DFT results

Calculations on the Fe_i-Al_Si associate in elemental silicon-I (charge 0, spin 3/2, about Cs symmetry, nucleus: Si with 3 Si at 2.34 to 2.35 Å, 1 Al at 2.47 Å and 1 Fe at 2.76 Å, 2.76 Å from the atom with the most spin, mean of 2 alike) with HSE06 yield a Voronoi spin population of the atom of -0.008 electrons, an atomic s spin population ρs (PAW sphere) of 0.003 electrons, a site-projected net spin of p character (PAW sphere) of -0.005 electrons and an integrated d spin density inside the atomic PAW sphere of 0.002 electrons.

With r²SCAN on HSE06 geometries, we obtain for the C_O-C_O associate in monoclinic hafnium(IV) oxide (charge +1, spin 1/2, on the O site with 3 Hf at a mean 2.08 Å and the O site with 3 Hf at a mean 2.08 Å, about C1 symmetry, nucleus: C with 1 C at 1.30 Å and 3 Hf at 2.22 to 2.67 Å, part of the defect, 1.3 Å from the atom with the most spin) a Voronoi spin population of the atom of 0.257 electrons.

With HSE06, we obtain for the V_O-Hf_Si associate in alpha-quartz silicon(IV) oxide (P3221, no. 154) (charge -1, spin 1/2, about C1 symmetry, nucleus: Hf with 3 O at 1.96 to 1.97 Å and 1 Si at 2.62 Å, part of the defect and with the most spin) (remark: a lower, rearranged state exists) a Voronoi spin population of the atom of 0.540 electrons, an atomic s spin population ρs (PAW sphere) of 0.004 electrons, a site-projected net spin of p character (PAW sphere) of 0.012 electrons and an integrated d spin density inside the atomic PAW sphere of 0.359 electrons.

With HSE06, we obtain for the Cr_Si defect in beta-trisilicon tetranitride (charge +1, spin 1/2, about Cs symmetry, nucleus: Cr with 4 N at 1.77 to 1.79 Å, part of the defect and with the most spin) a Voronoi spin population of the atom of 1.182 electrons, an atomic s spin population ρs (PAW sphere) of 0.014 electrons, a site-projected net spin of p character (PAW sphere) of 0.008 electrons and an integrated d spin density inside the atomic PAW sphere of 1.167 electrons.

With HSE06, we obtain for the V_C-P_Si associate in 4H-carborundum (P63mc, no. 186) (4H polytype, charge +2, spin 1/2, on the quasi-cubic site of C and the quasi-cubic site of Si, about C3v symmetry, nucleus: P with 3 C at 1.81 Å, part of the defect and with the most spin) a Voronoi spin population of the atom of 0.357 electrons, an atomic s spin population ρs (PAW sphere) of 0.051 electrons, a site-projected net spin of p character (PAW sphere) of 0.210 electrons and an integrated d spin density inside the atomic PAW sphere of 0.003 electrons.

With HSE06, we obtain for a vacancy of Ga next to a vacancy of P in zinc-blende GaP (F-43m) (charge -1, spin 1/2, about Cs symmetry, nucleus: P with 4 Ga at 2.33 to 2.38 Å, 2.33 Å from the atom with the most spin, mean of 2 alike) (remark: this charge is never the stable one) a Voronoi spin population of the atom of 0.031 electrons, an atomic s spin population ρs (PAW sphere) of 0.001 electrons, a site-projected net spin of p character (PAW sphere) of 0.011 electrons and an integrated d spin density inside the atomic PAW sphere of 0.002 electrons.

With r²SCAN on HSE06 geometries, we obtain for the Ti_Sn defect in tetragonal rutile tin(IV) oxide (charge +1, spin 1/2, about C2v symmetry, nucleus: Sn with 6 O at 2.02 to 2.20 Å, 2.2 Å from the atom with the most spin, mean of 2 alike) a Voronoi spin population of the atom of -0.007 electrons.

Calculations on P on Si's site in Si2N2O (Cmc21) (charge 0, spin 1/2, about C1 symmetry, nucleus: Si with 1 O at 1.63 Å and 3 N at 1.71 to 1.72 Å, 2.98 Å from the atom with the most spin) with PBEsol on HSE06 geometries (remark: this charge is never the stable one) yield a Voronoi spin population of the atom of 0.014 electrons.

Calculations on interstitial W in α-Al2O3 (R-3c) (charge +1, spin 1/2, about Ci symmetry, nucleus: Al with 6 O at 1.83 to 1.98 Å, 3.69 Å from the atom with the most spin, mean of 2 alike) with r²SCAN on HSE06 geometries yield a Voronoi spin population of the atom of 0.001 electrons.

With HSE06, we obtain for Cu on Si's site in zinc-blende SiGe (F-43m) (an ordered alloy, charge -2, spin 1/2, about Cs symmetry, nucleus: Ge with 1 Cu at 2.32 Å and 3 Si at 2.37 to 2.42 Å, 3.72 Å from the atom with the most spin, mean of 2 alike) a Voronoi spin population of the atom of 0.061 electrons, an atomic s spin population ρs (PAW sphere) of 0.008 electrons, a site-projected net spin of p character (PAW sphere) of 0.029 electrons and an integrated d spin density inside the atomic PAW sphere of 0.002 electrons.